First-principles data

GGA-PBE gives B2 CoFe [#221] an electronic density of states near the Fermi level (within about 0.2 eV) of 0.690 states/eV per atom, an average Fermi velocity of 3.989 10⁵ m/s, a spin polarisation in the vicinity of the Fermi level of -55.36 % and a largest on-site spin moment of 2.810 μ_B. In the lab, it shows an ordered moment of 2.9 μB (for Fe). GGA-PBE gives a neutral Zr-on-Ge antisite (site 2 of 2) in HfZrGe2O8 [I-4] (24-atom cell) an avg. 1NN radial relaxation around the defect (+ outward, − inward) of 0.183 Å and a max. displacement of host atoms of 0.188 Å. GGA-PBE gives a neutral Hf-on-Nb antisite in Hf3Nb2Ga3 [P63/mcm] (32-atom cell) an electronic density of states near the Fermi level (within about 0.4 eV) of 0.569 states/eV per atom. r²SCAN gives the (010) surface of LiSr2Ge3 [Pnnm] (17.6 Å film) a vacuum work function of 2.43 eV. PET-OMat-S (machine-learned potential) predicts that phosphorus replacing germanium in Si2CGe [#115] (1 in 8) has a ΔE_sub of -0.65 eV. HSE predicts that CoNbO4 [#12] has a calculated direct band gap of 3.325 eV. GGA-PBEsol gives SnSi2 [#139] a cell volume per atom of 18.7 A^3/atom. DFT-LDA gives FeSiO3 [C2/c] a largest on-site spin moment of 3.688 μ_B.